compound & space group & case & theory & vacuum work function [eV] \\
\hline
tetragonal Hf$_{3}$Ge$_{2}$ & P4/mbm & (221)-oriented surface & PBEsol & 4.07 \\